Simulation summary

With DD-PBE0, we obtain for nitrogen incorporated in place of oxygen in an amorphous In-Zn-O network (In-to-Zn ratio of 1 to 5) (on a fourfold O site with Zn (2.08, 2.08 Å) and In (2.20, 2.31 Å) neighbors in the pristine host, Fermi energy at the conduction band edge, with respect to ½N2 and ½O2) (remark: a learned potential made the glass; not checked against measurements, and a related check on crystals missed; a single hole may be bound too weakly; one site in one model) a charged-state formation energy (q = 0) of 4.70 eV.

With r2SCAN meta-GGA, we obtain for cleavage fracture on a (111) plane decorated with S_Al substitutional defects in aluminium [Fm-3m] (3.63 S atoms/nm² (1 per 4 primitive surface cells), charge-neutral supercell, cleaved between atomic layers 2.30 Å apart) (remark: not checked against measurements) a change in rigid work of separation per S atom relative to the pure crystal of -1.08 eV, a theoretical cohesive strength for rigid-block separation of 8.49 GPa and a relative change in maximum cleavage stress compared with the pristine crystal of -37.6 %.

With rev-vdW-DF2, we obtain for the formation of cyclo[C(CH3)(SiCl)CHCHCHCH]* and Cl* from cyclo[C(CH3)(SiCl2)CHCHCHCH]* on the Si termination of PtSi(011) (lattice constants b < a < c) (remark: this method missed its lab check) an activation energy (E_a) relative to the adsorbed reactant state of 0.52 eV.

Calculations on a freestanding (0001)-oriented film of wurtzite AlN (P63mc, 6 cation layers thick) ((2×2) surface cell of 33 Å², F⁻ added to the positive face and H⁺ to the negative face, 2 of each) with r2SCAN on r2SCAN+rVV10 geometries (remark: not checked against measurements; sensitive to the arrangement of H) yield a vacuum level difference between the polar faces (positive minus negative) of 0.48 eV.

With HSE06 hybrid DFT, we obtain for interstitial Cr in 4H-SiC [P63mc] (remark: a lower state may be missing; this method missed its lab check on levels) a luminescence band width at room temperature for capture of an electron by the defect with charge +2 of 0.44 eV.

With r2SCAN on HSE06 geometries, we obtain for a defect pair of a Ga-on-Si substitution and interstitial H (Ga(Si)–H(i)) in α-quartz silicon(IV) oxide [P3_221] (charge -1, spin 1/2, about C1 symmetry, nucleus: Si with 4 O at 1.57 to 1.63 Å, 3.23 Å from the atom with the most spin) (remark: this charge is never the stable one) a spin density integrated over the atom's Voronoi cell of 0.006 electrons.

Calculations on tetraisopropoxohafnium adsorbed on β-Si3N4(0001) with 6.0 OH and 6.0 NH per nm² (1.50 nm² cell) with transition-state theory on HSE06-D3(BJ)//r2SCAN+rVV10 (remark: not checked against measurements; the slab has a lower form) yield a molecular desorption activation energy from the local Arrhenius slope at 250 °C of 1.58 eV, a log10 of the molecular desorption rate constant in s⁻¹ at 150 °C of 2.9, a log10 of the molecular desorption rate constant in s⁻¹ at 250 °C of 6.5, a log10 of the molecular desorption rate constant in s⁻¹ at 350 °C of 8.9 and a log10 of the molecular desorption rate constant in s⁻¹ at 450 °C of 10.6.

With rev-vdW-DF2, we obtain for OH adsorbate on Al-terminated γ-TiAl (110) a minimum bond length from adsorbed-species oxygen to surface aluminum of 1.91 Å and an intra-adsorbate O–H bond length of 0.98 Å.

With r2SCAN ΔSCF on HSE06 geometries, we obtain for an O atom (bonded to 3 Al at 1.81 to 1.98 Å; 4.8 Å from the defect's centre; 1.0 Å into the amorphous Al2O3 from the interface) at an O vacancy (charge 0; 2.0 Å into the amorphous Al2O3 from the interface) in a stack of amorphous Al2O3 on an amorphous InGaZnO4 substrate (remark: atoms' shifts narrowly missed their lab check; one small model of the interface; includes a wider rearrangement of the stack) an O 1s core-level shift (CLS) referenced to the same atom in the defect-free cell of 1.15 eV.

Calculations on one Ar atom in HfSiO4 with an amorphous structure (at the minimum-energy site of one simulation cell, centre 2.76 Å from the closest atom of the guest-free glass, closest contact Ar···O = 2.81 Å) with PBE0-D3(BJ) on r2SCAN+rVV10 geometries (remark: not checked against measurements; a learned potential made the glass) yield a binding energy of the dissolved species in the host (free gas as zero, negative if bound) of 0.05 eV.

Calculations on a Ga-on-Sn substitution (Ga(Sn)) in cassiterite (tin(IV) oxide) (direction-averaged, q = -1, n_def = 1e20 cm⁻³, carrier-phonon scattering not included) with HSE06 (partly with r2SCAN force constants) + T-matrix and Boltzmann transport (remark: the same calculation in r2SCAN missed its lab check on dopants that give free carriers; the defect's scattering is probably a little low) yield a κ_lat(200 K) of 71.0 W/m·K, a κ_lat(400 K) of 31.6 W/m·K and a κ_lat(600 K) of 20.2 W/m·K.

Calculations on an O atom (bonded to 3 In and 1 Zn; 3.18 Å from the defect) at an O vacancy (charge 0; the missing O was bonded to 4 In; nearest metals In at 1.8 Å, In at 2.0 Å, In at 2.8 Å, In at 2.8 Å and In at 3.7 Å) in amorphous In-Zn-O with In:Zn = 5:1 with r2SCAN meta-GGA (remark: not checked against measurements; a learned potential made the glass; the structure isn't a minimum in HSE06; it may ionize in a larger cell; includes a lasting rearrangement of the glass; with the core hole its sign may differ) yield an initial-state O 1s core-level binding energy shift relative to the O average in the defect-free film of 0.01 eV and an initial-state O 1s core-level shift (CLS) from the same atom's binding energy in the pristine structure of -0.17 eV.

With ωB97M-V//ωB97X-D3(BJ), we obtain for gaseous MoMeCl3 (name: trichloro(methyl)molybdenum) (remark: not checked against measurements) a VIE of 8.73 eV, an adiabatic ionization potential of 8.54 eV, an electron affinity (vertical) of 1.64 eV, an EA (adiabatic) of 2.44 eV and a VDE (anion) of 3.12 eV.

Calculations on the aqueous cleavage of the Ge-Si bond of GeH(SiH3)2-SiH3 (a cluster model of SiGe) by HF2⁻ (3 further explicit waters, etchant at 1 mol/L, direct path with no adduct) with r2SCAN-D4/SMD//B3LYP-D4 (remark: this method missed its lab check; ωB97M-V's barriers for Ge and SiGe are far above those from measured etch rates) yield a ΔG‡ at 25 °C (maximum rise in G from the reactants or any prior minimum) of 165.4 kJ mol⁻¹ and a lg(k/s⁻¹) per bond from Eyring theory at 25 °C and c(etchant) = 1 mol/L of -16.2.

Calculations on bis(ethylcyclopentadienyl)ruthenium adsorbed on a full inhibitor layer of trimethoxy(propyl)silane (bound by Si(nPr)(OMe)3 → SiC5H13O2* + CH2O* + ½ H2; 2.0 per nm²), less one molecule per cell, on pristine W(110) (A = 1.48 nm² per cell) with transition-state theory on r2SCAN+rVV10 (remark: not checked against measurements; the reference layer relaxed to a lower form; with estimated vibrations) yield a molecular desorption activation energy from the local Arrhenius slope at 250 °C of 2.12 eV, a log₁₀ of the Arrhenius prefactor for desorption of the intact molecule, in s⁻¹, at 250 °C of 18.7, a log10 of the molecular desorption rate constant in s⁻¹ at 150 °C of -6.5, a log10 of the molecular desorption rate constant in s⁻¹ at 250 °C of -1.7 and a log10 of the molecular desorption rate constant in s⁻¹ at 350 °C of 1.6.

With HSE06 on r2SCAN geometries, we obtain for an O atom (bonded to 1 In and 2 Zn at 1.92 to 2.04 Å) in a-InGaZnO (In:Ga:Zn = 3:1:2) (melt-quench model no. 7, without defects) (remark: such values missed their lab check; a learned potential made the glass) a C_Q (e²qQ/h) of ¹⁷O of 3.28 MHz.